Computed values

Within rev-vdW-DF2, atomic phosphorus incorporated interstitially just below the (100)-oriented Pd surface (1.6 × 10¹⁴ P atoms/cm², most stable position in the 2.15–4.3 Å depth range) is found to have a lowest of the three P normal-mode frequencies in a rigid host of 392 cm⁻¹, a wavenumber ν̃ of the second highest of three localised phosphorus vibrations in a static lattice of 414 cm⁻¹ and a P local vibrational mode (LVM) frequency, highest of three, host frozen of 414 cm⁻¹.